{"formula": "LiBaSr2Sc2GaAs2O5", "sg": "Cmme", "xc": "AMSET (on r2SCAN's bands)", "mobility of electrons in the cell [cm²/(V s)]": 13.6, "mobility of holes in the cell [cm²/(V s)]": 14.1}
{"formula": "Ni2Ca", "sg": "I4_1/amd, tetragonal", "xc": "r²SCAN", "volume [Å³/atom]": 17.7}
{"formula": "In2TiGe", "sg": "Pc, monoclinic", "xc": "r²SCAN", "volume [Å³/atom]": 21.5}
{"formula": "CrBa2N3", "sg": "P-1, triclinic", "xc": "r²SCAN", "density [g/cm³]": 5.68, "cohesive energy [eV/atom]": 4.70}
{"formula": "Hf2CuSi3", "sg": "Imma", "xc": "r²SCAN", "formation energy [eV/atom]": -0.61}
{"formula": "CuCoB2O5", "sg": "P21/c", "xc": "r2SCAN+U", "volume [Å³/atom]": 9.9}
{"formula": "ZrInTbS5", "sg": "Cmc2_1, orthorhombic", "xc": "r2SCAN+rVV10", "volume [Å³/atom]": 21.9}
{"formula": "HgSb2", "sg": "I4_122, tetragonal", "xc": "r2SCAN+D4", "density [g/cm³]": 7.72, "energy above competing phases [meV/atom]": 67, "states at Fermi level [per eV per atom]": 0.19}